Computed values

* Sc2ZrAg (Fm-3m): r²SCAN, from the Fermi surface ⟨ωp⟩ 3.16 eV
* strontium nickel tungstate (I4/m), (101) facet: r²SCAN (remark: may be polar) surface energy γ 1.69 J/m²